First-principles data

Crystal & Space group & Case & Theory & Surface energy [J/m²] \\
\hline
(201) monoclinic Sn$_5$Te$_7$ surface & C2/m & - & DFT-PBEsol & 0.23 \\
Ti4SiBi2 & I4/mcm & (110) surface & DFT-r2SCAN & 0.86 \\
Na3Fe4CrO9 & C2/c & (010) surface & r²SCAN+rVV10 & 1.03 \\
(102) tetragonal ZrTaRu$_2$ surface & P4/mmm & - & DFT-r2SCAN & 2.03 \\
(101) tetragonal Sr$_2$Bi surface & I4/mmm & - & DFT-r2SCAN & 0.50 \\
(110) monoclinic Bi$_4$O$_3$(BO$_3$)$_2$ surface & P2$_1$/c & - & DFT-r2SCAN & 0.55 \\
(10$\bar{1}$4) hexagonal YPtAs surface & P6$_3$/mmc & - & DFT-r2SCAN & 1.10 \\
(110) triclinic NaAg$_{15}$Al$_{16}$Se$_8$S$_{24}$ surface & P1 & - & DFT-r2SCAN & 0.57 \\
(11$\bar{1}$) monoclinic Zn$_{31}$SnO$_{16}$Se$_{16}$ surface & C2 & - & DFT-r2SCAN & 0.50 \\
(0001) rhombohedral Sb$_2$Se$_2$S surface & R$\bar{3}$m & - & r²SCAN+rVV10 & 0.16 \\
(111) cubic Y$_{15}$RuAu$_{16}$ surface & Fm$\bar{3}$m & - & DFT-r2SCAN & 0.93 \\
(10$\bar{1}$4) rhombohedral Zr$_3$Co$_8$Al surface & R3m & - & DFT-r2SCAN & 2.39 \\
(211) cubic Bi$_{12}$SnO$_{20}$ surface & I23 & - & DFT-r2SCAN & 0.55 \\
SrPd2As2 & I4/mmm & (104) surface & r²SCAN+rVV10 & 0.91 \\
NaAlSe2 & I4/mcm & (110) surface & DFT-r2SCAN & 0.17 \\
(105) orthorhombic ordered MgSe$_{0.8}$S$_{0.2}$ surface & Immm & - & DFT-r2SCAN & 0.40 \\
(100) tetragonal ordered Ta$_{0.875}$Nb$_{0.125}$ surface & I4/mmm & - & DFT-r2SCAN & 2.53 \\
CdAlAsS & R3m & (01-18) surface & r²SCAN+rVV10 & 0.82 \\
(0001) ilmenite-type manganese metastannate surface & R$\bar{3}$ & - & r²SCAN+U & 0.75 \\
(20$\bar{2}$5) rhombohedral Mg$_3$In surface & R$\bar{3}$m & - & DFT-r2SCAN & 0.62 \\
(010) orthorhombic LiPd$_2$Ag$_3$ surface & Cmmm & - & DFT-r2SCAN & 1.19 \\
(101) tetragonal tungsten disilicide surface & I4/mmm & - & DFT-r2SCAN & 2.27 \\
LaCu5Sn & P63/mmc & (0001) surface & DFT-r2SCAN & 1.25 \\
(101) orthorhombic CaAg$_5$In surface & Pnma & - & DFT-r2SCAN & 0.90 \\